First-principles data

cubic boron nitride, Ni_B, charge +1, spin 1, about Cs symmetry, nucleus: B with 4 N at 1.55 to 1.57 Å, 2.58 Å from the atom with the most spin
functional: DD-PBE0 on HSE06 geometries
isotropic ¹¹B hyperfine coupling a: -3.19 MHz
axial ¹¹B hyperfine coupling b (A∥ = a + 2b): 1.12 MHz
quadrupole coupling eQVzz/h of ¹¹B: -0.32 MHz
net spin on the atom (in its Voronoi cell): -0.003 electrons